Simulation summary

| compound | space group | system | functional | remark | ⁹¹Zr isotropic hyperfine coupling constant [MHz] |
|---|---|---|---|---|---|
| monoclinic ZrO2 | P21/c | C_i, charge +1, spin 1/2, about C1 symmetry, nucleus: Zr with 7 O at 2.04 to 2.26 Å, 3.02 Å from the atom with the most spin | r2SCAN on HSE06 geometries | this charge is never the stable one; the isotropic part is numerically unsure by about 3 MHz; the isotropic part lacks core polarization; in a test radical the isotropic part was over 25% off the all-electron value | -18.2 |